Li5RuO4 (space group C2/m)
functional: TM
remark: doubtful: it includes the strain energy of another functional's geometry
heat of formation: -1.67 eV per atom